Fm-3m Cs2PtCl6(110) on Pm-3m BaSnO3(110)
functional: r²SCAN+rVV10 with HSE06 band edges
VBO (Cs2PtCl6 − BaSnO3): -0.298 eV
CBO (Cs2PtCl6 − BaSnO3): 0.272 eV

orthorhombic LiC(101)/hexagonal BN(0001)
functional: r²SCAN+rVV10 with HSE06 band edges
VBO (LiC − BN): 0.203 eV
CBO (LiC − BN): -0.671 eV

rhombohedral InSe(0001)/B3 BeTe(111)B
functional: r²SCAN+rVV10 with HSE06 band edges
VBO (InSe − BeTe): -1.04 eV
CBO (InSe − BeTe): -2.30 eV

Pc Ag2ZnSiS4(010) on P21/c Ba2TiO4(001)
functional: r²SCAN+rVV10 with HSE06 band edges
VBO (Ag2ZnSiS4 − Ba2TiO4): 0.480 eV
CBO (Ag2ZnSiS4 − Ba2TiO4): -2.30 eV

rhombohedral NaTmS2(10-11)/cubic Y2O3(110)
functional: r²SCAN+rVV10 with HSE06 band edges
remark: 4f levels left out
VBO (NaTmS2 − Y2O3): 1.76 eV
CBO (NaTmS2 − Y2O3): -0.752 eV

Fm-3m PbTe(100) on P-3m1 SrMg2N2(0001)
functional: r²SCAN+rVV10 with HSE06 band edges
VBO (PbTe − SrMg2N2): 0.506 eV
CBO (PbTe − SrMg2N2): -2.05 eV

rhombohedral NaRhO2(0001)/rhombohedral IrF3(01-12)
functional: r²SCAN+rVV10 with HSE06 band edges
VBO (NaRhO2 − IrF3): 0.0328 eV
CBO (NaRhO2 − IrF3): 0.0502 eV

2H delafossite AgAlO2(11-20)/hexagonal GaN(10-10)
functional: r²SCAN+rVV10 with HSE06 band edges
VBO (AgAlO2 − GaN): -0.157 eV
CBO (AgAlO2 − GaN): -0.480 eV

cubic perovskite KTaO3(100)/cubic SrTiO3(100)
functional: r²SCAN+rVV10 with HSE06 band edges
VBO (KTaO3 − SrTiO3): -0.780 eV
CBO (KTaO3 − SrTiO3): -0.686 eV

cubic GaSb(110)/t-ZrO2(001), fit 2
functional: r²SCAN+rVV10 with HSE06 band edges
VBO (GaSb − ZrO2): 4.22 eV
CBO (GaSb − ZrO2): -0.857 eV

P-4m2 InGaSb2(100) [zincblende (110)] on R-3c InF3(01-12)
functional: r²SCAN+rVV10 with HSE06 band edges
VBO (InGaSb2 − InF3): 5.54 eV
CBO (InGaSb2 − InF3): -0.785 eV

cubic SrTiO3(110)/rhombohedral KLaO2(10-14)
functional: r²SCAN+rVV10 with HSE06 band edges
VBO (SrTiO3 − KLaO2): -1.69 eV
CBO (SrTiO3 − KLaO2): -3.49 eV

rhombohedral Bi2Te2Se(0001)/trigonal HfS2(0001)
functional: r²SCAN+rVV10 with HSE06 band edges
VBO (Bi2Te2Se − HfS2): 1.31 eV
CBO (Bi2Te2Se − HfS2): -0.240 eV

Fm-3m MgO(100) on Cmc21 BaMgF4(010)
functional: r²SCAN+rVV10 with HSE06 band edges
VBO (MgO − BaMgF4): 4.17 eV
CBO (MgO − BaMgF4): 1.40 eV

palmierite-type Ba3P2O8(01-15)/monoclinic AlGa3N4(010) [wurtzite (11-20)]
functional: r²SCAN+rVV10 with HSE06 band edges
VBO (Ba3P2O8 − AlGa3N4): -2.06 eV
CBO (Ba3P2O8 − AlGa3N4): 1.27 eV

tetragonal SnO(001)/hexagonal InN(11-20)
functional: r²SCAN+rVV10 with HSE06 band edges
VBO (SnO − InN): 1.11 eV
CBO (SnO − InN): 0.667 eV

orthorhombic K2Se3(010)/kesterite-type Cu2ZnSnS4(001)
functional: r²SCAN+rVV10 with HSE06 band edges
VBO (K2Se3 − Cu2ZnSnS4): -0.461 eV
CBO (K2Se3 − Cu2ZnSnS4): -0.307 eV

cubic ThO2(110)/rhombohedral SrCN2(01-12)
functional: r²SCAN+rVV10 with HSE06 band edges
VBO (ThO2 − SrCN2): -1.59 eV
CBO (ThO2 − SrCN2): 0.0314 eV

cubic GaAs(100)/cubic NaCl(100)
functional: r²SCAN+rVV10 with HSE06 band edges
VBO (GaAs − NaCl): 3.75 eV
CBO (GaAs − NaCl): -1.63 eV

tetragonal HgCdTe2(100) [zincblende (110)]/hexagonal CdSe(10-10)
functional: r²SCAN+rVV10 with HSE06 band edges
VBO (HgCdTe2 − CdSe): 0.727 eV
CBO (HgCdTe2 − CdSe): -0.297 eV

rhombohedral MoS2(0001)/cubic Si(110), fit 4
functional: r²SCAN+rVV10 with HSE06 band edges
VBO (MoS2 − Si): 0.0103 eV
CBO (MoS2 − Si): 0.305 eV

rhombohedral GeSb2Te4(0001)/orthorhombic Y3TaO7(110)
functional: r²SCAN+rVV10 with HSE06 band edges
VBO (GeSb2Te4 − Y3TaO7): 2.94 eV
CBO (GeSb2Te4 − Y3TaO7): -1.90 eV

cubic CaS(100)/cubic BAs(110)
functional: r²SCAN+rVV10 with HSE06 band edges
VBO (CaS − BAs): -1.14 eV
CBO (CaS − BAs): 0.506 eV

cubic HfO2(111)/tetragonal Pr2O2Te(101)
functional: r²SCAN+rVV10 with HSE06 band edges
remark: 4f levels left out
VBO (HfO2 − Pr2O2Te): -4.71 eV
CBO (HfO2 − Pr2O2Te): -1.53 eV

cubic RbH(100)/cubic Si(100)
functional: r²SCAN+rVV10 with HSE06 band edges
VBO (RbH − Si): -0.567 eV
CBO (RbH − Si): 2.22 eV

orthorhombic TcP3(100)/ferroelectric orthorhombic HfO2(100)
functional: r²SCAN+rVV10 with HSE06 band edges
VBO (TcP3 − HfO2): 3.68 eV
CBO (TcP3 − HfO2): -1.41 eV

tetragonal Sr4P2O(101)/cubic SrSe(100), fit 2
functional: r²SCAN+rVV10 with HSE06 band edges
VBO (Sr4P2O − SrSe): 1.61 eV
CBO (Sr4P2O − SrSe): 0.577 eV

tetragonal CdZnTe2(100) [zincblende (110)]/orthorhombic CaSnO3(100)
functional: r²SCAN+rVV10 with HSE06 band edges
VBO (CdZnTe2 − CaSnO3): 2.32 eV
CBO (CdZnTe2 − CaSnO3): -0.361 eV

cubic BaF2(110)/cubic CaSe(100), fit 2
functional: r²SCAN+rVV10 with HSE06 band edges
VBO (BaF2 − CaSe): -4.71 eV
CBO (BaF2 − CaSe): 1.28 eV

tetragonal SnO(001)/orthorhombic InPO4(011)
functional: r²SCAN+rVV10 with HSE06 band edges
VBO (SnO − InPO4): 3.83 eV
CBO (SnO − InPO4): -0.452 eV

tetragonal HgCdTe2(100) [zincblende (110)]/tetragonal Ba2CaWO6(112)
functional: r²SCAN+rVV10 with HSE06 band edges
VBO (HgCdTe2 − Ba2CaWO6): 2.77 eV
CBO (HgCdTe2 − Ba2CaWO6): -1.04 eV

rhombohedral B6P(10-11)/monoclinic ZrS3(001)
functional: r²SCAN+rVV10 with HSE06 band edges
VBO (B6P − ZrS3): -0.586 eV
CBO (B6P − ZrS3): 0.651 eV